Computed values

Compound; System; Method; Remark; Result
Zn(C₂H₅)(hfac) adsorbed on the Ru(0001) surface; hfac: hexafluoroacetylacetonate; optB88-vdW//rev-vdW-DF2; the same calculation in rev-vdW-DF2 missed its lab check; "adsorption energy, with more negative values meaning stronger binding -2.99 eV; reaction energy of formation from solid zinc and the gases CH₄, H₂O, HF and H₂ 7.96 eV"
Al(NMe2)3 adsorbed on bare Rh(111); molecular adsorption, coverage 1.01 nm⁻²; vdW-DF2; "the same calculation in r2SCAN+rVV10 missed its lab check; counts from the monomer, though the vapour can be largely dimers"; E_ad (negative values indicate attraction to the surface) -1.98 eV
PH3 adsorbed on bare α-Al2O3(0001); coverage 0.73 per nm², intact; r2SCAN+rVV10; not checked against measurements; E_ad (negative values indicate attraction to the surface) -0.96 eV
Al(EtCp)I2 adsorbed on Al/Co-terminated CoAl(110); -; rev-vdW-DF2; "this method missed its lab check; a bond is so stretched that an adsorbate may be little more than its pieces; some starts fell apart, so it may be short-lived"; "adsorption energy, with more negative values meaning stronger binding -4.11 eV; formation energy (reference phases: Al(s), CH₄(g), HI(g), H₂(g)) 0.83 eV"